Simulation summary

According to DFT-PBEsol, orthorhombic GeO4Te (space group Cmmm) has a ΔHf of -1.2 eV atom⁻¹.